{"formula": "monoclinic hafnium dioxide", "sg": "P21/c, No. 14", "case": "phosphorus-on-hafnium substitution, overall spin moment 1 μB when the defect charge is 0, 0 μB when it is -1", "xc": "DD-r2SCAN", "remark": "one charge is never the lowest (negative U); such values missed their lab check", "emission width at 0 K (electron capture at charge 0) [eV]": 0.66}